First-principles data

r²SCAN predicts that rhombohedral Au2SnSb2 (space group R-3m, #166) has a volume of 24.1 Å³/atom.
GGA-PBEsol gives Sr2Ag2AsPO8 (space group Amm2) (+2% uniaxial strain along [010]) an energy relative to the unstrained cell of 1.736 meV/atom and a uniaxial stress, positive in tension of 1.941 GPa.
SevenNet-l3i5 (machine-learned potential) predicts that WAl3 (space group Pm-3m) (remark: without LO-TO splitting) has a highest zone-center phonon of 346 cm-1.
PET-OMat-S (machine-learned potential) gives tetragonal Pd5PtCu2 (space group I4/mmm, #139) a shear modulus (Hill average) of 53.34 GPa, a Young's modulus (Hill average) of 144.9 GPa, a highest zone-centre vibration of the computed cell of 222.8 cm⁻¹, an energy of mixing from Pt3Cu and Pd3Cu in the P4/mmm structure of -11.76 meV/atom, a Poisson's ratio (Hill average) of 0.359 and a longitudinal speed of sound in a polycrystal of 4.443 km/s.